Calculated properties

Crystal; Symmetry; System; Method; Workfunction [eV]
Ca4Sn2N; No. 141; (001) face, 14.3 Å film; r2SCAN; 3.9
Cu2Al; No. 164; (10-10) face, 3.6 Å film; r2SCAN+D3(BJ)-ATM; 4.0
CaZrP; No. 129; (100) face, 18.5 Å film; HSE06; 3.5
PdNi2B; Cmcm; (010) surface, 8.3 Å film; optB88-vdW; 4.7